Calculations on Na5AuBr3Cl (Cm) with SCAN (remark: doubtful: it includes the strain energy of another functional's geometry) yield an enthalpy of mixing ΔH_mix from the C2/m end members Na5AuCl4 and Na5AuBr4 of 2.835 meV/atom.